GGA-PBEsol run on scandium trialuminide (Al3Sc) (space group Pm-3m), randomly distributed Sc_Al substitutional defects, 12.0 per 100 lattice sites, or 16% of the Al sites finished: d_min(Sc–Sc) = 2.87 Å, closest Sc···Al contact = 2.80 Å, d_min(Al–Al) = 2.78 Å